Relaxed structures from a DFT study of the aqueous cleavage of the Si-N bond of Si(NH2)3-NH2 (a cluster model of silicon nitride) by HF; 2 further explicit waters

They can include metastable forms and fragments. Learned potentials proposed many of the starting structures.

The reactants' complex (1 F, 13 H, 4 N, 2 O and 1 Si atoms, singlet), relaxed in B3LYP-D4 in a continuum of water:
21
pbc="F F F"
N 0.364 -0.355 1.371
Si 1.242 -0.119 -0.227
N 0.795 -1.564 -1.041
N 2.818 0.248 0.29
N 0.658 1.169 -1.142
F -2.204 -0.115 1.063
O -2.146 -1.482 -1.204
O -2.442 2.405 0.449
H 0.642 0.345 2.068
H 0.545 -1.272 1.799
H 1.103 -1.659 -2.01
H 0.938 -2.453 -0.561
H 3.519 0.547 -0.385
H 3.25 -0.253 1.064
H -0.196 1.105 -1.689
H 0.938 2.131 -0.969
H -0.705 -0.272 1.259
H -2.268 -0.972 -0.364
H -1.169 -1.573 -1.255
H -3.299 2.697 0.791
H -2.383 1.441 0.694

The products' complex (1 F, 13 H, 4 N, 2 O and 1 Si atoms, singlet), relaxed in B3LYP-D4 in a continuum of water:
21
pbc="F F F"
N -0.651 1.19 0.834
Si -0.783 -0.541 0.621
N -2.304 -0.222 -0.649
N -1.808 -1.573 1.541
N 3.293 0.204 -0.951
F 0.562 -0.831 1.644
O 1.281 2.17 -1.056
O 0.002 -1.171 -0.734
H -1.47 1.776 0.68
H 0.597 1.832 -0.425
H -2.027 0.395 -1.418
H -2.618 -1.096 -1.081
H -1.51 -1.932 2.442
H -2.813 -1.653 1.414
H 4.231 0.513 -1.219
H 0.897 -1.483 -0.539
H -3.126 0.203 -0.21
H 3.065 -0.59 -1.554
H 1.999 1.481 -1.03
H -0.187 1.494 1.689
H 3.369 -0.167 -0.001

An intermediate (1 F, 13 H, 4 N, 2 O and 1 Si atoms, singlet), relaxed in B3LYP-D4 in a continuum of water:
21
pbc="F F F"
N -0.193 1.763 -2.018
Si -0.172 0.883 -0.531
N 0.858 -0.597 -1.477
N -1.424 -0.318 -0.206
N 1.17 0.969 0.601
F -1.045 2.091 0.314
O 1.262 -1.048 2.582
O -1.271 -2.066 1.945
H -0.482 2.737 -2.023
H 0.401 1.547 -2.813
H 0.354 -0.974 -2.286
H 1.77 -0.286 -1.825
H -1.566 -1.032 -0.921
H -2.333 0.101 -0.009
H 2.106 0.811 0.23
H 1.192 1.825 1.156
H 1.04 -1.388 -0.851
H -1.319 -1.404 1.191
H 1.223 -0.332 1.892
H -1.962 -1.789 2.565
H 0.391 -1.491 2.482

An intermediate (1 F, 13 H, 4 N, 2 O and 1 Si atoms, singlet), relaxed in B3LYP-D4 in a continuum of water:
21
pbc="F F F"
N -0.135 -0.092 1.466
Si 0.968 0.364 0.167
N 0.247 0.889 -1.349
N 2.665 0.088 0.34
N 0.779 -1.544 -0.521
F 1.069 1.973 0.749
O -2.562 0.634 -1.563
O -2.89 -0.115 1.118
H -1.893 -0.069 1.23
H -0.072 0.525 2.276
H 0.475 0.354 -2.186
H 0.392 1.877 -1.557
H 3.288 0.87 0.519
H 3.159 -0.691 -0.085
H -0.199 -1.778 -0.719
H 1.117 -2.241 0.15
H 1.298 -1.706 -1.39
H -1.576 0.736 -1.484
H -2.825 0.382 -0.651
H -0.064 -1.051 1.808
H -3.238 0.592 1.682
